Calculated properties

## ordered Hg0.25Zn0.75Te(102) slab (I-42m)
r2SCAN meta-GGA results
ionisation energy: 5.34 eV